DFT results

Zr6Ba2N9 [P-1, #2]
functional: r²SCAN
magnetic moment: 0.0 μB/atom

IrNd6Te5 [C2/m, #12]
functional: r²SCAN+rVV10
volume: 32 Å³/atom

In2TeS2 [R-3m, #166]
functional: r²SCAN
shear modulus: 16 GPa
Young's modulus: 40 GPa

LiKO [Cmce, #64]
functional: r²SCAN+rVV10
formation energy: -1.6 eV/atom

MnMg2GeO6 [R-3, #148]
functional: r²SCAN+U
bulk modulus: 185 GPa

(331) Zn9Au2Pd6Ir surface [Cmmm, #65]
functional: r²SCAN
work function: 4.8 eV

Al3SbI6 [Cm]
functional: HSE
computed band gap: 2.0 eV

Ni5Ge3 [R-3m], (0001) surface, no spin
functional: r²SCAN
surface energy: 0.7 J/m2

Ga18In17MnAs35Se [Pm, #6]
functional: r²SCAN+rVV10
computed band gap: 0.4 eV

BaLuHO2 [P4/mmm]
functional: r²SCAN
volume: 15 Å³/atom

Fe4As5Se3 [P1]
functional: r²SCAN
largest atomic moment: 1.14 μB
magnetisation: 0.01 T
size of the spin polarisation at Fermi level: 16 %
lead of parallel spins over the best other order: -13 meV per magnetic atom

TaKB2O6 [Pna2_1, #33]
functional: r²SCAN
volume: 13 Å³/atom

Rh2Ni4Ac3B6C3 [I4/mmm, #139]
functional: r²SCAN
bulk modulus: 168 GPa

Ni16Si7PoO32 [R3m]
functional: r²SCAN+U
volume: 10 Å³/atom

Ga2CaO4 [P2_1/m, #11]
functional: r²SCAN
shear modulus: 73 GPa
Young's modulus: 190 GPa

(110) ZrGd2O5 surface [Cmcm, #63]
functional: band alignment (HSE06, as a correction to r²SCAN)
remark: about 0.5 eV more on a face of like energy
barrier for electrons from cubic SiC by HSE06: 3.21 eV